Relaxed structures from a DFT study of Fe on Ge's site in GeSi3 (P-4m2)

They can include metastable forms and reference structures, such as a clean host or a free molecule. Learned potentials proposed many of the starting structures, and made any amorphous part.

A periodic cell (FeGe11Si36, charge -4), relaxed in DD-RSH-CAM with forces of up to 0.12 eV/Å left:
48
Lattice="-3.8855 -7.7711 -5.4926 3.8855 -7.7711 5.4926 -7.7711 3.8855 5.4926" pbc="T T T"
Si -5.776 -5.841 -2.767
Si -1.928 -9.762 -2.717
Si -1.948 -5.806 -2.734
Si -1.909 -11.701 -1.417
Si -5.814 -7.776 -1.432
Si -1.944 -7.778 -1.448
Si -5.825 -3.9 -1.419
Si -1.9 -3.86 -1.418
Ge 0.015 -11.796 0.03
Ge -7.736 -7.769 0.018
Ge -3.872 -7.781 -0.005
Ge -0.032 -7.794 -0.005
Ge -7.783 -3.883 -0.02
Ge -3.857 -3.886 0.003
Si -0.01 -9.781 1.343
Si -0.029 -5.814 1.339
Si 0.046 -13.828 1.36
Si -3.886 -9.715 1.387
Si -3.885 -5.856 1.398
Si -7.767 -5.814 1.405
Si -7.766 -1.968 1.418
Si -3.851 -1.929 1.395
Si 0.066 -1.811 1.419
Si -1.934 -9.729 2.739
Si 1.903 -9.721 2.709
Si 1.894 -5.82 2.688
Si -1.887 -1.955 2.749
Si -5.802 -9.759 2.767
Si -5.825 -5.858 2.76
Si -1.941 -5.85 2.75
Si -5.803 -1.911 2.752
Si 1.868 -7.756 3.967
Si -5.822 -7.808 4.076
Si -1.955 -7.793 4.07
Si -5.854 -3.883 4.06
Si -1.962 -3.9 4.077
Si -5.796 0.032 4.08
Si -5.936 -11.65 4.171
Fe 3.718 -7.849 5.415
Ge -3.882 -7.795 5.503
Ge 0.002 -7.785 5.462
Ge -3.906 -3.906 5.502
Ge 0.016 -3.912 5.491
Ge -7.738 0.081 5.524
Si 0.006 -5.864 6.894
Si -3.884 -5.846 6.907
Si -3.879 -1.954 6.9
Si -1.921 -5.783 8.268

A periodic cell (FeGe11Si36, charge -4, net moment 4 μB), relaxed in DD-RSH-CAM with forces of up to 0.11 eV/Å left:
48
Lattice="-3.8855 -7.7711 -5.4926 3.8855 -7.7711 5.4926 -7.7711 3.8855 5.4926" pbc="T T T"
Si -1.947 -9.77 -2.716
Si -5.819 -5.809 -2.725
Si -1.945 -5.773 -2.712
Si -1.949 -7.771 -1.465
Si -1.923 -11.711 -1.419
Si -5.82 -7.778 -1.442
Si -5.823 -3.886 -1.39
Si -1.899 -3.856 -1.395
Ge -0.006 -11.728 0.029
Ge -7.746 -7.774 0.004
Ge -3.873 -7.762 -0.023
Ge -0.035 -7.786 -0.01
Ge -7.78 -3.871 -0.008
Ge -3.853 -3.882 0.019
Si -0.014 -9.753 1.348
Si -0.012 -5.825 1.35
Si -3.877 -9.688 1.364
Si -3.893 -5.852 1.401
Si -7.787 -5.827 1.394
Si -7.789 -1.942 1.411
Si -3.875 -1.933 1.409
Si 0.013 -13.641 1.456
Si 0.007 -1.93 1.453
Si -5.797 -9.734 2.717
Si -1.941 -9.735 2.741
Si 1.907 -9.74 2.711
Si 1.905 -5.858 2.716
Si -1.94 -5.841 2.746
Si -5.842 -5.867 2.757
Si -1.925 -1.986 2.776
Si -5.829 -1.922 2.757
Si -5.816 -11.665 4.024
Si 1.928 -7.807 4.004
Si -5.841 -7.816 4.069
Si -1.953 -7.793 4.059
Si -5.851 -3.896 4.059
Si -1.961 -3.916 4.09
Si -5.809 0.022 4.075
Ge 0.015 -7.806 5.44
Ge -3.891 -7.796 5.48
Ge -3.904 -3.923 5.509
Ge 0.012 -3.911 5.504
Ge -7.745 0.043 5.528
Si -3.891 -5.873 6.892
Si 0.019 -5.891 6.864
Si -3.891 -1.953 6.883
Si -1.905 -5.83 8.214
Fe -3.896 -3.897 10.958

A periodic cell (FeGe11Si36, charge -3, net moment 3 μB), relaxed in DD-RSH-CAM:
48
Lattice="-3.8855 -7.7711 -5.4926 3.8855 -7.7711 5.4926 -7.7711 3.8855 5.4926" pbc="T T T"
Si -1.961 -9.765 -2.718
Si -5.811 -5.811 -2.727
Si -1.952 -5.777 -2.711
Si -1.937 -7.772 -1.452
Si -1.923 -11.704 -1.408
Si -5.815 -7.78 -1.433
Si -5.845 -3.886 -1.382
Si -1.905 -3.858 -1.382
Ge -0.001 -11.721 0.026
Ge -7.751 -7.781 0.001
Ge -3.865 -7.769 -0.023
Ge -0.021 -7.785 -0.013
Ge -7.802 -3.88 -0.011
Ge -3.871 -3.883 0.007
Ge 0.026 -3.85 0.035
Si -0.007 -9.749 1.349
Si -3.876 -9.707 1.364
Si -7.799 -5.829 1.395
Si -3.886 -5.844 1.396
Si -0.002 -5.831 1.352
Si -7.8 -1.95 1.403
Si -3.868 -1.938 1.4
Si 0.006 -1.935 1.444
Si 0.014 -13.624 1.453
Si -5.8 -9.735 2.714
Si -1.938 -9.731 2.737
Si 1.906 -9.732 2.719
Si -5.845 -5.855 2.742
Si 1.905 -5.859 2.726
Si -1.935 -5.849 2.742
Si -5.832 -1.933 2.736
Si -1.923 -1.984 2.769
Si -5.824 -11.667 4.021
Si 1.955 -7.802 4.019
Si -5.84 -7.806 4.069
Si -1.941 -7.795 4.073
Si -5.843 -3.894 4.061
Si -1.978 -3.917 4.092
Si -5.815 0.008 4.075
Ge 0.033 -7.8 5.438
Ge -3.89 -7.787 5.481
Ge -3.912 -3.919 5.508
Ge -0.001 -3.912 5.485
Fe -7.764 3.879 5.486
Si -3.893 -5.86 6.901
Si 0.028 -5.876 6.863
Si -3.897 -1.96 6.89
Si -1.9 -5.834 8.21

A periodic cell (FeGe11Si36, charge -2), relaxed in DD-RSH-CAM with forces of up to 0.14 eV/Å left:
48
Lattice="-3.8855 -7.7711 -5.4926 3.8855 -7.7711 5.4926 -7.7711 3.8855 5.4926" pbc="T T T"
Si -2.001 -9.728 -2.76
Si -5.878 -5.779 -2.686
Si -2.008 -5.792 -2.73
Si -1.934 -11.672 -1.425
Si -5.844 -7.762 -1.408
Si -1.935 -7.767 -1.433
Si -1.909 -3.859 -1.402
Si -5.842 -3.843 -1.358
Ge -0.024 -11.74 0.039
Ge -3.875 -7.761 -0.02
Ge -0.016 -7.77 0.012
Ge -7.798 -3.88 0.001
Ge -3.863 -3.872 0.008
Ge 0.009 -3.79 0.038
Si -0.011 -1.737 1.323
Si -3.881 -9.706 1.376
Si 0.016 -9.744 1.388
Si -7.804 -5.829 1.41
Si -3.889 -5.83 1.403
Si 0.014 -5.795 1.39
Si -7.827 -1.947 1.416
Si -3.881 -1.93 1.409
Si -0.096 -13.702 1.48
Si -5.81 -9.752 2.719
Si -1.937 -9.707 2.736
Si -5.849 -5.857 2.749
Si -1.936 -5.825 2.743
Si -5.85 -1.949 2.736
Si -1.911 -1.932 2.732
Si 1.938 -9.686 2.755
Si 1.924 -5.881 2.778
Si -5.791 -11.726 3.986
Si -5.86 -7.817 4.083
Si -1.933 -7.773 4.085
Si -5.846 -3.898 4.079
Si -1.95 -3.876 4.079
Si -5.843 -0.005 4.077
Si 2.099 -7.798 4.167
Ge 0.06 -7.804 5.429
Fe -7.59 -11.522 5.462
Ge -3.899 -7.789 5.479
Ge -3.895 -3.901 5.494
Ge 0.006 -3.901 5.485
Ge -3.898 -0.012 5.502
Si -3.9 -5.856 6.889
Si 0.019 -5.879 6.851
Si -3.907 -1.957 6.907
Si -1.909 -5.87 8.169

A periodic cell (FeGe11Si36, charge -2, net moment 4 μB), relaxed in DD-RSH-CAM:
48
Lattice="-3.8855 -7.7711 -5.4926 3.8855 -7.7711 5.4926 -7.7711 3.8855 5.4926" pbc="T T T"
Fe -3.876 -7.767 -5.48
Si -1.954 -9.744 -2.722
Si -5.815 -5.802 -2.733
Si -1.951 -5.776 -2.716
Si -1.938 -11.685 -1.411
Si -5.81 -7.772 -1.42
Si -1.925 -7.759 -1.435
Si -5.845 -3.879 -1.382
Si -1.918 -3.856 -1.385
Ge -0.023 -11.703 0.018
Ge -7.757 -7.775 -0.006
Ge -3.857 -7.756 -0.015
Ge -0.01 -7.775 0.003
Ge -7.793 -3.865 -0.003
Ge -3.877 -3.876 0.001
Ge 0.006 -3.846 0.027
Si -3.881 -9.698 1.379
Si -0.006 -9.746 1.36
Si -7.791 -5.823 1.397
Si -3.886 -5.823 1.406
Si 0.002 -5.811 1.362
Si -7.797 -1.927 1.406
Si -3.875 -1.935 1.401
Si 0.012 -1.946 1.445
Si 0.014 -13.593 1.454
Si -5.808 -9.726 2.723
Si -1.939 -9.718 2.738
Si 1.905 -9.717 2.726
Si 1.911 -5.85 2.729
Si -5.843 -5.836 2.746
Si -1.933 -5.828 2.741
Si -5.833 -1.927 2.737
Si -1.926 -1.969 2.755
Si -5.819 -11.654 4.044
Si 1.963 -7.79 4.034
Si -5.854 -7.79 4.081
Si -1.937 -7.776 4.083
Si -5.834 -3.881 4.077
Si -1.972 -3.891 4.099
Si -5.828 0.017 4.084
Ge 0.038 -7.783 5.446
Ge -3.895 -7.766 5.475
Ge -3.902 -3.911 5.513
Ge -0.005 -3.894 5.49
Si -3.896 -5.851 6.912
Si 0.018 -5.855 6.875
Si -3.894 -1.948 6.894
Si -1.909 -5.816 8.216

A periodic cell (FeGe11Si36, net moment 2 μB), relaxed in DD-RSH-CAM:
48
Lattice="-3.8855 -7.7711 -5.4926 3.8855 -7.7711 5.4926 -7.7711 3.8855 5.4926" pbc="T T T"
Fe -3.874 -7.765 -5.451
Si -1.928 -9.731 -2.678
Si -5.851 -5.803 -2.698
Si -1.922 -5.782 -2.681
Si -1.925 -11.694 -1.39
Si -5.827 -7.761 -1.387
Si -1.915 -7.755 -1.391
Si -5.897 -3.868 -1.364
Si -1.955 -3.842 -1.362
Ge -3.878 -11.661 -0.001
Ge -3.866 -7.747 -0.003
Ge -7.886 -3.871 0.014
Ge -3.918 -3.876 0.02
Ge 0.003 -3.794 0.003
Si 0.005 -9.763 1.373
Si -3.86 -9.7 1.374
Si -7.809 -5.828 1.403
Si -3.886 -5.822 1.418
Si -0.003 -5.786 1.377
Si -7.802 -1.923 1.404
Si -3.873 -1.939 1.416
Si 0.008 -13.588 1.548
Si 0.004 -1.944 1.543
Si -5.823 -9.699 2.665
Si -1.927 -9.731 2.737
Si -5.85 -5.844 2.733
Si -1.927 -5.827 2.747
Si -5.842 -1.928 2.731
Si -1.96 -1.959 2.804
Si -5.873 -11.658 3.945
Si 2.003 -7.784 3.954
Si -5.822 -7.801 4.058
Si -1.888 -7.786 4.068
Si -5.838 -3.889 4.056
Si -1.959 -3.908 4.115
Si -5.842 0.024 4.063
Ge -3.859 -7.791 5.445
Ge -7.752 -7.864 5.489
Ge 0.103 -7.794 5.461
Ge -7.756 -3.883 5.504
Ge -3.914 -3.905 5.489
Ge -3.901 0.013 5.477
Si -3.89 -5.867 6.854
Si 0.035 -5.849 6.864
Si -3.899 -1.936 6.852
Si -5.829 -5.869 8.184
Si -1.929 -5.849 8.161
Si -5.835 -1.924 8.19

A periodic cell (FeGe11Si36, net moment 4 μB), relaxed in DD-RSH-CAM:
48
Lattice="-3.8855 -7.7711 -5.4926 3.8855 -7.7711 5.4926 -7.7711 3.8855 5.4926" pbc="T T T"
Si -5.855 -5.828 -2.717
Si -1.953 -11.689 -1.419
Si -5.832 -7.769 -1.375
Si -1.923 -7.761 -1.394
Si -5.828 -3.874 -1.388
Si -1.944 -3.852 -1.396
Ge -3.868 -7.762 -0.003
Ge -7.774 -3.876 -0.013
Ge -3.882 -3.882 0.006
Si -0.002 -9.764 1.383
Si -3.882 -9.712 1.38
Si -7.774 -5.819 1.398
Si -3.887 -5.828 1.406
Si -0.006 -5.786 1.38
Si -7.772 -1.93 1.389
Si -3.886 -1.929 1.394
Si 0.002 -13.612 1.528
Si 0.006 -1.922 1.522
Si -5.812 -9.724 2.713
Si -1.942 -9.727 2.728
Si -5.836 -5.831 2.744
Si -1.94 -5.823 2.738
Si 1.917 -5.833 2.714
Si -5.832 -1.931 2.735
Si -9.685 -5.829 2.782
Si -9.679 -1.925 2.775
Si -1.967 -1.938 2.775
Si -5.805 -11.658 4.045
Si 1.924 -7.78 4.036
Si -5.829 -7.794 4.066
Si -1.944 -7.78 4.069
Si -5.828 -3.881 4.074
Si -1.959 -3.895 4.095
Si -5.814 0.018 4.074
Ge 0.005 -7.778 5.449
Ge -7.778 -7.866 5.459
Ge -3.888 -7.769 5.467
Ge -7.76 -3.886 5.494
Ge -3.896 -3.901 5.495
Ge -0.002 -3.889 5.479
Ge -3.892 -0.005 5.51
Ge -7.764 0.092 5.465
Si -3.885 -5.845 6.894
Si 0.007 -5.844 6.868
Si -3.893 -1.959 6.896
Si -5.844 -5.84 8.202
Si -1.918 -5.825 8.206
Fe -3.884 -3.88 10.964

A periodic cell (FeGe11Si36, charge -1, net moment 3 μB), relaxed in DD-RSH-CAM:
48
Lattice="-3.8855 -7.7711 -5.4926 3.8855 -7.7711 5.4926 -7.7711 3.8855 5.4926" pbc="T T T"
Si -1.929 -9.738 -2.704
Si -5.847 -5.802 -2.707
Si -1.926 -5.79 -2.707
Si -1.94 -11.702 -1.412
Si -5.837 -7.764 -1.393
Si -1.923 -7.763 -1.411
Si -5.829 -3.864 -1.367
Si -1.926 -3.837 -1.395
Ge -0.01 -11.754 -0.004
Ge -7.778 -7.771 0.012
Ge -3.869 -7.754 -0.016
Ge -7.788 -3.876 -0.012
Ge -3.866 -3.873 0.011
Si -0.004 -9.762 1.367
Si -3.874 -9.7 1.372
Si -7.786 -5.819 1.402
Si -3.889 -5.826 1.404
Si -0.009 -5.784 1.365
Si -7.786 -1.94 1.399
Si -3.876 -1.924 1.401
Si -0.003 -13.621 1.523
Si 0.01 -1.92 1.508
Si -5.798 -9.737 2.714
Si -1.939 -9.722 2.734
Si -5.843 -5.84 2.746
Si -1.94 -5.821 2.738
Si 1.905 -5.843 2.709
Si -5.832 -1.931 2.738
Si -1.95 -1.954 2.782
Si -5.808 -11.667 4.036
Si 1.932 -7.78 4.021
Si -5.843 -7.805 4.069
Si -1.95 -7.776 4.075
Si -5.83 -3.886 4.075
Si -1.96 -3.9 4.109
Si -5.817 0.028 4.063
Ge 0.018 -7.789 5.432
Ge -3.9 -7.779 5.474
Ge -7.769 -3.883 5.493
Ge -3.9 -3.896 5.508
Ge 0.006 -3.894 5.49
Ge -7.756 0.091 5.483
Si -3.886 -5.851 6.892
Si 0.021 -5.865 6.857
Si -3.89 -1.945 6.901
Si -5.854 -5.828 8.196
Si -1.901 -5.815 8.193
Fe -3.886 -3.88 10.959
